{"compound": "CeRhIn5", "space_group": "P4/mmm", "system": "-2.4% biaxial strain in the (001) plane", "method": "PBE", "volume [Å³ per atom]": 23.3}
{"compound": "ordered Si0.5Ge0.5", "space_group": "I-4m2", "system": "(001) plane strained biaxially by -2.4%", "method": "RPBE", "orientationally averaged effective hole mass (harmonic average) [mₑ]": 0.134, "strain energy Es [meV atom⁻¹]": 11.98, "average in-plane normal stress (+ tensile, − compressive) [GPa]": -3.641}
{"compound": "Cs2PdI6", "space_group": "I4/mmm", "system": "+1% biaxial strain in the (001) plane", "method": "PBEsol", "remark": "without LO-TO splitting", "highest Γ-point phonon frequency [cm^-1]": 209}
{"compound": "Ag3In4", "space_group": "I4/mmm", "method": "PBEsol", "ΔEf [eV atom⁻¹]": 0.02}
{"compound": "Te2W", "system": "two-dimensional crystal, uniaxial strain εyy = +1.6%, y in-plane and ⊥ shortest lattice vector", "method": "PBEsol", "strain energy Es [meV atom⁻¹]": 2.463, "in-plane uniaxial stress (+ tensile, − compressive) [N/m]": 1.467}
{"compound": "HfN3NbTa", "space_group": "Cm", "system": "strained +3.38% in shear between [001] and [010]", "method": "MACE-MPA-0 (machine-learned potential)", "strain energy Es [meV atom⁻¹]": 6.607, "shear stress σs [GPa]": 5.653}
{"compound": "BrCu2N", "space_group": "P-4m2", "method": "PBE", "DOS within ~0.2 eV of EF [states/eV per atom]": 0.587, "average Fermi velocity [10⁵ m/s]": 4.367}
{"compound": "LaTaO4", "space_group": "P-4m2", "method": "PBEsol", "orientationally averaged effective hole mass (harmonic average) [mₑ]": 6.512}
{"compound": "TiTa", "space_group": "Cmmm", "system": "on the lattice of HfTa", "method": "r2SCAN", "DOS within ~0.2 eV of EF [states/eV per atom]": 1.869, "average Fermi velocity [10⁵ m/s]": 3.292}
{"compound": "VS", "space_group": "Pnma", "method": "PBE", "DOS within ~0.4 eV of EF [states/eV per atom]": 0.886}
{"compound": "PbO", "system": "sheet", "method": "HSE06@PBE", "calculated band-gap energy [eV]": 3.81}
{"compound": "ordered Sn0.5GeSi1.5N4", "space_group": "Pm", "system": "at a pressure of 10 GPa", "method": "PBEsol", "volume [Å³ per atom]": 11.2}
{"compound": "ClFPb", "space_group": "P63/mmc", "system": "+1% strain along [0001], no Poisson relaxation", "method": "PET-MAD-S 1.6 (machine-learned potential)", "strain energy Es [meV atom⁻¹]": 0.314, "axial stress under uniaxial loading (tensile positive) [GPa]": 0.467}
{"compound": "ZnHgSSe", "space_group": "R3m", "method": "Stillinger-Weber (force field)", "volume [Å³ per atom]": 24.0}
{"compound": "Pd2TeSeS2", "space_group": "P21", "system": "at 6 GPa", "method": "rVV10", "volume [Å³ per atom]": 19.6}
{"compound": "HfNiSi2", "space_group": "Pmn21", "system": "+0.75% biaxial strain in the (001) plane", "method": "PET-OMat-S (machine-learned potential)", "volume [Å³ per atom]": 14.3}
{"compound": "Ga5As2Sb3", "space_group": "R3m", "system": "+2% biaxial strain in the (0001) plane, other dimensions held", "method": "SevenNet-l3i5+D3(BJ) (machine-learned potential)", "strain energy Es [meV atom⁻¹]": 7.874, "average in-plane normal stress (+ tensile, − compressive) [GPa]": 2.274}
{"compound": "NZr", "space_group": "P63/mmc", "system": "uniaxial strain ∥ [0001]: -1%", "method": "PBEsol", "remark": "without LO-TO splitting", "highest Γ-point phonon frequency [cm^-1]": 659}
{"compound": "Cd2HgSe3", "space_group": "P3m1", "method": "r2SCANh", "calculated band-gap energy [eV]": 0.85}
{"compound": "Ge2O5W", "space_group": "C2/m", "method": "HSE06@PBE", "calculated band-gap energy [eV]": 3.80}
{"compound": "Sr3Hf2NbO9", "space_group": "P-3m1", "method": "SevenNet-0 (machine-learned potential)", "min. optical phonon freq. at Γ (imag. as negative) [cm^-1]": -82.17}
{"compound": "tetragonal HfO2", "system": "(110) plane strained biaxially by +1.5%", "method": "revPBE", "strain energy Es [meV atom⁻¹]": 5.323, "average in-plane normal stress (+ tensile, − compressive) [GPa]": 5.012}
{"compound": "C2GeSn2", "space_group": "R3m", "method": "rev-vdW-DF2", "ΔEf [eV atom⁻¹]": 0.85}
{"compound": "NbSe2", "system": "two-dimensional crystal, biaxial strain ε∥ = -1.2%", "method": "PBEsol", "E_vac − EF [eV]": 5.58}
{"compound": "AgIn2", "space_group": "R3m", "system": "uniaxial strain ∥ [11-20]: +1.5%", "method": "revPBE", "remark": "doubtful: the cells may differ in a second way, such as a distortion that only some of them made, so their differences needn't come from the stated change", "DOS within ~0.2 eV of EF [states/eV per atom]": 0.386}
{"compound": "ordered PbS0.5Se0.5", "system": "two-dimensional crystal, biaxial strain ε∥ = -0.75%", "method": "GLLB-SC", "calculated direct band gap [eV]": 2.294}
{"compound": "BAlNSb", "space_group": "Pmm2", "system": "at 9 GPa", "method": "PET-MAD-S 1.6 (machine-learned potential)", "volume [Å³ per atom]": 13.4}
{"compound": "ordered Cd0.5Zn0.5S0.75Se0.25", "space_group": "P3m1", "method": "PBE", "remark": "without LO-TO splitting", "highest Γ-point phonon frequency [cm^-1]": 311}
{"compound": "GaAl2P3", "space_group": "P3m1", "method": "GW (G₀W₀@PBE)", "calculated direct band gap [eV]": 2.902}
{"compound": "GeBiInS4", "system": "sheet", "method": "LDA", "electron effective mass [mₑ]": 0.18}
{"compound": "honeycomb layered BiNa3Ni2O6", "method": "r2SCAN", "magnetization M [μ_B/atom]": 0.33}
{"compound": "O2Ti", "space_group": "Fd-3m", "method": "CHGNet 0.3.0 (machine-learned potential)", "VRH shear modulus G [GPa]": 8.06, "Young's modulus (Voigt–Reuss–Hill average) [GPa]": 23.59, "ν (Hill average)": 0.464, "longitudinal acoustic velocity (polycrystalline average) [km/s]": 8.143, "transverse sound velocity vt of the polycrystalline aggregate [km/s]": 2.124, "Debye temperature from elastic constants [K]": 247.7, "measured": "O2Ti (phase not stated): shear modulus 112 GPa, Young's modulus 282 GPa, transverse speed of sound 5.13 km/s (298 K); O2Ti (rutile, P42/mnm): Poisson's ratio 0.28, longitudinal speed of sound 9.21 km/s (isotropic polycrystalline average), Debye temperature 778 K (295 K, calorimetric, specific heat)"}